Calculated properties

According to r2SCAN+rVV10, Cs5AgI4 (space group P4/m) has a formation enthalpy of -1.40 eV per atom.